Simulation summary

- MoO₂Cl₂* dissociation to MoOCl₂* + O* at the (111) surface of molybdenum: harmonic transition-state theory on RPBE//rev-vdW-DF2 (remark: it probably has a faster way to split) log10(kf/s⁻¹) at 200 °C 9.3, log10(kf/s⁻¹) at 300 °C 10.0, log10(kf/s⁻¹) at 400 °C 10.5, 300 °C reverse rate constant per site at unit coverages, log10(k/s⁻¹) 7.5, log10 of the reaction probability per incident gas molecule at 300 °C 0.0
- HCO* dissociation to CO* + H* at the (101̄1) surface of ruthenium: harmonic transition-state theory on RPBE//rev-vdW-DF2 log10(kf/s⁻¹) at 200 °C 9.1, log10(kf/s⁻¹) at 300 °C 9.9, log10(kf/s⁻¹) at 400 °C 10.5, 300 °C reverse rate constant per site at unit coverages, log10(k/s⁻¹) 0.9